Simulation summary

HSE06 run on Pt(001)/GaN(0001) interface with S on the N site, 1.42×10¹⁴ cm⁻² (remark: a coarse k-mesh; a lone dopant may differ; an idealized interface; the same calculation in r2SCAN failed its lab check on Si and Ge) finished: electron barrier change due to interface doping, Φ_Bn(doped) − Φ_Bn(clean) = -0.23 eV
r²SCAN with hybrid band edges run on 4H-SiC channel with an Y0.6Be0.4O1.11N0.12 dielectric (remark: a learned potential made the glass) finished: E_v(semiconductor) - E_v(insulator) = 1.584 eV
r²SCAN+rVV10 run on FeAl6 (001) grown on hexagonal CdSe (10-10) (remark: this method failed a lab check: work of separation) finished: work of separation = 0.98 J m⁻²
r²SCAN+rVV10 run on LaSe (100) grown on Sc2S3 (001) (remark: this method failed a lab check: work of separation) finished: work of separation = 1.04 J m⁻²
r²SCAN+rVV10 run on Ti5Te4 (110) grown on Ge2Sb2Te5 (0001) (remark: this method failed a lab check: work of separation) finished: work of separation = 0.44 J m⁻²
HSE06 with r²SCAN's spin-orbit shift run on 2D heterostructure SiH/WSTe finished: calculated energy gap of the bottom layer = 1.649 eV, calculated energy gap of the top layer = 2.907 eV
r²SCAN+rVV10 run on I4/mcm CuAl2(110) on I4/mmm CaO2(001) (remark: this method failed a lab check: work of separation) finished: work of separation = 7.71 J m⁻²
r2SCAN run on Au3Zn on top of AlGaN2 (10-10) finished: interfacial energy = 1.31 J m⁻²
r²SCAN+rVV10 with dielectric-dependent hybrid r²SCAN band edges run on ZnSnSb2 (110)/CuAlTe2 (110) heterojunction, fit 3 (remark: this method missed its lab check) finished: E_v(film) - E_v(substrate) = 0.72 eV, E_c(film) - E_c(substrate) = -1.20 eV
r²SCAN+rVV10 run on PbS (100) grown on Pb2ZrTiO6 (110) [perovskite (100)] finished: work of separation = 1.33 J m⁻², closest atomic contact across the interface = 2.62 Å, dipole potential step across the interface = 0.26 eV
r²SCAN with HSE06 band edges run on MgEr on top of Ge (111) (remark: this method failed its lab check; 4f levels left out) finished: Schottky barrier Φ_n = 0.50 eV, Schottky barrier Φ_p = 0.16 eV
r2SCAN run on AuAl2 on top of 6H-SiC (000-1) finished: interfacial energy = 1.99 J m⁻²
r²SCAN+rVV10 run on NiSb2 (101) grown on LaRh (010) finished: work of separation = 1.70 J m⁻², closest atomic contact across the interface = 2.66 Å, V_CPD = 1.90 eV
r²SCAN with HSE06 band edges run on W5Si3 on top of diamond (110) (remark: this method failed its lab check) finished: Schottky barrier Φ_n = 4.43 eV, Schottky barrier Φ_p = 0.87 eV
r²SCAN+rVV10 with HSE06 band edges run on Cr (110) deposited on Li2O (111) finished: Schottky barrier Φ_n = 5.08 eV
r2SCAN run on NbB on GaN(000-1) finished: interfacial energy = 1.31 J m⁻²
r2SCAN run on PtTe2 on α-Ga2O3(0001) finished: interfacial energy = 1.30 J m⁻²
r²SCAN with HSE06 band edges run on Ta2Si on top of Si (001), with Ir segregation (remark: this method failed its lab check) finished: Schottky barrier Φ_n = 0.60 eV, Schottky barrier Φ_p = 0.51 eV
r²SCAN with HSE06 band edges run on V3Si on Si(001), with segregated Ge (remark: this method failed its lab check) finished: Schottky barrier Φ_n = 0.46 eV, Schottky barrier Φ_p = 0.66 eV
r²SCAN+rVV10 run on P213 CoSi(110) on R3c LiTaO3(11-20) (remark: this method failed a lab check: work of separation) finished: work of separation = 1.08 J m⁻²
r²SCAN+rVV10 run on C2/m Ta2Te3(20-1) on 4H SiC(11-20) (remark: this method failed a lab check: work of separation) finished: work of separation = 0.36 J m⁻²
r²SCAN+rVV10 run on V2B3 (010) grown on Ti3InN (100) finished: work of separation = 6.56 J m⁻², closest atomic contact across the interface = 2.00 Å, V_CPD = 0.56 eV
r²SCAN+rVV10 run on NiSi (001) grown on K (100) finished: work of separation = 1.28 J m⁻², closest atomic contact across the interface = 2.93 Å, V_CPD = 2.52 eV
r2SCAN run on crystalline Os3Ru gate on ZrO2, interfacial oxygen 4.5 nm⁻² (remark: a learned potential made the glass; this method failed its lab check) finished: effective work function = 5.056 eV